Crystal  Space group  Case  Functional  Remark  Result
Si on Ga's site with added H near the interface of Al2O3 on GaN(0001)  -  3.5 Å into the GaN from interface 1, the Ga face, (0001), of GaN against Al2O3  r²SCAN  one site in one model; not checked against measurements  binding energy (bound if positive) versus interstitial H at a depth of 5.1 Å in GaN, Fermi energy at the CBM of GaN 0.67 eV
surface reaction CC(O)O(ads) → CO$_{2}$(ads) + C(ads) on oxygen-covered Ru(10-15) (14.8 O atoms/nm²)  -  1.35 nm² cell  RPBE//rev-vdW-DF2  not checked against measurements; the layer rearranges into a higher form than its reference, and a lower one may exist; the surface itself rearranges; the search may have missed a lower arrangement of the layer  reaction energy at infinite separation of the adsorbed species -1.65 eV
monoclinic Ga$_{2}$O$_{3}$  -  Fe$_{Ga}$–Si$_{Ga}$ pair, charge +1, spin 5/2, on the Ga site with 4 O at a mean 1.84 Å and the Ga site with 6 O at a mean 2.00 Å, about Cs symmetry, nucleus: O with 1 Si at 1.65 Å and 1 Fe at 2.10 Å, 2.1 Å from the atom with the most spin  r2SCAN on HSE06 geometries  -  nuclear quadrupole coupling constant of ¹⁷O -3.34 MHz; net unpaired spin inside the atomic Voronoi polyhedron 0.073 electrons
Ta diffusion in bulk fcc Ir  -  -  RPBE  the same calculation in r2SCAN missed its lab check  migration energy of the Ta–vacancy pair on Ir sites 2.65 eV
amorphous In-Ga-Zn oxide (In:Ga:Zn = 3:1:1)  -  O atom (bonded to 2 In and 1 Zn; 3.31 Å from the defect) at an O vacancy (charge 0; the missing O was bonded to 2 In and 1 Ga; nearest metals In at 1.4 Å, Ga at 1.8 Å, In at 2.9 Å, In at 3.3 Å and Zn at 3.5 Å)  HSE06 on r2SCAN geometries  such values missed their lab check; a learned potential made the glass; includes a lasting rearrangement of the glass  ¹⁷O QCC (C_Q) 4.97 MHz
H$_{2}$S-covered zinc-blende ZnS(110) (one molecule per topmost Zn, degree of dissociation into SH and H equal to 1/3)  -  band of the torsion of SH bonded to Zn (mixed with the torsion of SH2 bonded to Zn; one mode per cell) at the reacting site before the step S-H* + MoO2Cl2 → S-MoO2Cl* + HCl, 1.2 nm² cell  PBEsol  not checked against measurements; less sure, as it couples to atoms that were held; rough, from few k-points  per-cell infrared absorption intensity summed over x and y in the surface plane 46 km/mol
reduced-density amorphous InGaZnO$_{4}$ (ρ = 5.53 g cm⁻³)  -  O atom (bonded to 2 Ga and 1 Zn; to 1 In, 2 Ga and 1 Zn without the defect; 3.92 Å from the defect) at an O vacancy with one H 2.7 Å away (charge -1; as H on metal; the missing O was bonded to 2 In and 1 Zn; the metals nearest to the vacant site are Zn at 1.7 Å, In at 1.7 Å, In at 2.3 Å, Zn at 3.2 Å and In at 3.3 Å)  r²SCAN  not checked against measurements; a learned potential made the glass; metals trap two of the electrons, and in HSE06 such forms are almost never as stable as charge +1; without the cell's charged background, about 0.2 eV higher per unit of positive charge; with the core hole its sign may differ  initial-state oxygen 1s core-electron binding energy minus its mean value in the film without defects 0.54 eV; O 1s BE shift (initial state only, same atom, defective minus pristine) -0.11 eV
Ni2Si  Pnma  Li migration by the interstitial mechanism, axes b < a < c  r²SCAN  not checked against measurements  E$_{m}$ along [010] 0.68 eV; in-plane migration barrier, (100) plane 0.92 eV; activation energy for migration in three dimensions 1.11 eV; solution energy at the highest saddle point, relative to bulk Li 3.44 eV